Q: What does HSE06 + spin-orbit coupling give for p-type conduction in Al2TeS2 (I41md, #109)?
A: The thermopower at 600 K for a doping level of 1e+18 cm⁻³ is 764 uV/K, the thermopower at 600 K for a doping level of 1e+19 cm⁻³ is 566 uV/K, the thermopower at 600 K for a doping level of 1e+20 cm⁻³ is 367 uV/K and the thermopower at 600 K for a doping level of 1e+21 cm⁻³ is 170 uV/K.